Computed values

At the AM05 level, Y2Pd6Si (R-3m) (remark: doubtful: it includes the strain energy of another functional's geometry) shows a ΔHf of -0.90 eV/atom.